[RPBE] C15 CaIr2, (111)-oriented surface: RPBE ΔE_ads(*N) = -0.43 eV
[RPBE] Ta4C3N [Pm-3m], (100)-oriented surface: RPBE ΔE_ads(*N) = -0.06 eV
[RPBE] Zr4Co2In5 [P2/m], (10-1)-oriented surface: RPBE ΔE_ads(*N) = -0.64 eV
[RPBE] SmCoAsO [P4/nmm], (001) surface: RPBE ΔE_ads(*N) = -1.12 eV
[RPBE] Dy4As3S [I4/mmm]: RPBE ΔE_ads(*N) = 0.77 eV
[RPBE] Li2Sm2Zn15 [R-3m], (0001)-oriented surface (remark: relaxed again to a volume 8% larger than its try's): RPBE ΔE_ads(*N) = -0.62 eV
[RPBE] CaIn2 [P6_3/mmc], (10-12)-oriented surface, slab: large: RPBE ΔE_ads(*N) = 0.62 eV
[RPBE] Ho3P2Se [P-3m1], (10-12)-oriented surface: RPBE ΔE_ads(*N) = 0.24 eV
[RPBE] Dy3Sb2Te [Immm]: RPBE ΔE_ads(*N) = 0.54 eV
[RPBE] Fe3Co [P4/mmm], (100) surface: RPBE ΔE_ads(*N) = -0.82 eV
[RPBE] Mg2Ni3P [R-3m], (01-12)-oriented surface: RPBE ΔE_ads(*N) = -0.06 eV, RPBE ΔE_ads(*O) = -0.55 eV, RPBE adsorption energy of N relative to that of O = 0.49 eV
[RPBE] Zr2InN MAX phase, (10-10)-oriented surface: RPBE ΔE_ads(*N) = -1.08 eV
[RPBE] BaSrSb3 [Pnna], (101) surface: RPBE ΔE_ads(*N) = 0.83 eV
[RPBE] NbMo [Cmmm], (001) surface, slab: large: RPBE ΔE_ads(*N) = -1.54 eV
[RPBE] HfZrO [P3m1], (0001)-oriented surface: RPBE ΔE_ads(*N) = -2.29 eV
[RPBE] MnNb3S6 [P6_322], (0001)-oriented surface: RPBE ΔE_ads(*N) = 1.03 eV
[RPBE] lanthanum sulfide [Pnma], (100)-oriented surface: RPBE ΔE_ads(*N) = 1.96 eV
[RPBE] ε-Cu15Si4, (111)-oriented surface: RPBE ΔE_ads(*N) = 0.79 eV
[RPBE] Ca8Bi5As [I-4] (remark: +0.30 eV and +0.74 eV on other faces): RPBE ΔE_ads(*N) = 0.56 eV
[RPBE] Zn2FeCr3O8 [R-3m], (0001)-oriented surface: RPBE ΔE_ads(*N) = 1.05 eV
[RPBE] MnFeB3 [Cmcm], (010) surface: RPBE ΔE_ads(*N) = 0.88 eV
[RPBE] SmMo6Se4S4 [P1], (010)-oriented surface: RPBE ΔE_ads(*N) = 1.11 eV
[RPBE] FeCo5Al4 [P4/mmm], (110)-oriented surface: RPBE ΔE_ads(*N) = -0.61 eV
[RPBE] Sc3Tl [Pm-3m], (100)-oriented surface: RPBE ΔE_ads(*N) = -3.52 eV
[RPBE] Ta3W4 [I4/mmm] (remark: −1.99 eV on another face): RPBE ΔE_ads(*N) = -2.61 eV
[RPBE] PuAgIn [P-6m2], (10-11) surface: RPBE ΔE_ads(*N) = -0.49 eV
[RPBE] Co2TiGe [Fm-3m], (110)-oriented surface: RPBE ΔE_ads(*N) = -1.38 eV
[RPBE] Ca2Rh3Zn [R-3m], (0001)-oriented surface: RPBE ΔE_ads(*N) = -1.06 eV
[RPBE] Sc2Zn3Ge [Pmc2_1], (011)-oriented surface: RPBE ΔE_ads(*N) = -1.46 eV
[RPBE] C11b molybdenum disilicide, (110)-oriented surface, slab: large: RPBE ΔE_ads(*N) = -0.82 eV, RPBE ΔE_ads(*O) = -0.58 eV, RPBE adsorption energy of N relative to that of O = -0.236 eV
[RPBE] Ti3Co4Zn [R-3m], (11-20)-oriented surface: RPBE ΔE_ads(*N) = -1.60 eV
[RPBE] Ti4GaC2 [Cmcm]: RPBE ΔE_ads(*N) = -2.05 eV